First-principles data

HSE06 predicts that an O self-interstitial next to an O self-interstitial in ferroelectric orthorhombic HfO$_2$ (charge +1, spin 1/2, about C1 symmetry, nucleus: Hf with 8 O at 1.99 to 2.28 Å, 2.97 Å from the atom with the most spin) (remark: this charge is never the stable one; the electron may be partly the host's own) has a site spin magnetisation (Voronoi-cell integration) of 0.001 electrons, a p contribution to the site's PAW-sphere spin magnetisation of 0.001 electrons and an integrated d spin density inside the atomic PAW sphere of -0.001 electrons.